{"formula": "Nb2TiTa2C5", "sg": "R3m, rhombohedral", "case": "P = 4 GPa", "xc": "r²SCAN", "ΔV/V0 [%]": -1.256}
{"formula": "tetragonal bismuth titanate", "case": "P = 7.5 GPa", "xc": "r²SCAN", "ΔV/V0 [%]": -4.724}